{"formula": "tetragonal MgCo2In", "sg": "P4/mmm", "xc": "mBEEF", "formation energy per atom [eV/atom]": 0.09}
{"formula": "HfSiTe", "sg": "P4/nmm", "xc": "PET-MAD-S 1.6 (machine-learned potential)", "bulk modulus K [GPa]": 40}
{"formula": "tetragonal Zr4TaN4", "sg": "I4/m", "xc": "vdW-DF-cx", "remark": "doubtful: it includes the strain energy of another functional's geometry", "formation energy per atom [eV/atom]": -1.91}
{"formula": "monoclinic silver tantalate", "sg": "C2/m", "xc": "r²SCAN", "absorption edge at α = 10 μm⁻¹ [eV]": 3.531, "reflectance (589 nm) [%]": 16.52, "index of refraction at 589 nm": 2.369, "extinction coefficient at 589 nm": 0.000, "index of refraction at 193 nm": 2.174}
{"formula": "tetragonal SnMg4O5", "sg": "I4/mmm", "xc": "r²SCAN", "formation energy per atom [eV/atom]": -2.35}
{"formula": "rhombohedral SnPb4Se5", "sg": "R-3m", "case": "under uniaxial strain of -2.4% in the [1-100] direction", "xc": "r²SCAN", "average volume per atom [Å³ per atom]": 28.8}
{"formula": "monoclinic RbZn2Cl5", "sg": "C2", "xc": "r²SCAN", "theoretical bandgap [eV]": 4.86}
{"formula": "Ga2AlP3", "sg": "Cm", "case": "at 4 GPa", "xc": "GLLB-SC", "theoretical bandgap [eV]": 2.44}
{"formula": "orthorhombic Ag7Al", "sg": "Fmmm", "xc": "DFT-LDA", "density of electronic states g(E) within roughly 0.2 eV on either side of the Fermi level [states/eV per atom]": 0.288}
{"formula": "CaIrO3-type magnesium metagermanate", "case": "(001) plane strained biaxially by +0.5%", "xc": "r²SCAN", "maximum first-shell Ge–neighbour separation r_max [Å]": 1.917, "lattice strain perpendicular to the (001) planes [%]": -0.203}
{"formula": "tetragonal Co4Ni5", "sg": "I4/mmm", "xc": "GGA-PBEsol", "average volume per atom [Å³ per atom]": 10.4}
{"formula": "Li2SnF6", "sg": "P321", "xc": "PET-MAD-S 1.6 (machine-learned potential)", "formation energy per atom [eV/atom]": -2.98}